Computed values

PtPTe (Pbcn) was studied in r²SCAN+rVV10, where its hole effective mass along [100] equals 0.54 m_0, its hole effective mass along c equals 3.2 m_0 and its hole mass along the b-axis equals 4.0 m_0.
Within r²SCAN, O8 S2 Sn1 Tl1 (R-3) is found to have a hole eff. mass (ab plane) of 21 m_0.
Within r²SCAN+rVV10, C5H7BrO2Pd (P-1) is found to have a m* of holes at 18° from the normal to (100) of 1.3 m_0 and a hole effective mass at 16° from the b axis of 8.0 m_0.
Within r²SCAN+rVV10, Au1 Br3 Cl2 Rb6 (C2/m) is found to have a hole mass along the b-axis of 1.5 m_0.
Bi2 Mg1 Na2 Zn1 (Ibam) was studied in r²SCAN+rVV10, where its hole effective mass along [100] equals 0.22 m_0, its hole effective mass along c equals 0.22 m_0 and its hole mass along the b-axis equals 1.2 m_0.
Ba2 O9 P2 V1 (C2/c) was studied in r²SCAN+U, where its hole effective mass at 2° from the c axis equals 7.8 m_0.
Ag2 Br6 Hg1 Pb1 (R3) was studied in r²SCAN+rVV10, where its hole eff. mass (ab plane) equals 1.4 m_0 and its hole effective mass along c equals 1.0 m_0.
Within r²SCAN+U, Al1 Cr1 Ni1 O4 (P4_1) is found to have a hole eff. mass (ab plane) of 24 m_0 and a hole effective mass along c of 5.3 m_0.